Computed values

Formula & Symmetry & Theory & Magnetic moment [μB per atom] \\
\hline
CrCu2 & Fd-3m & PBE & 0.0 \\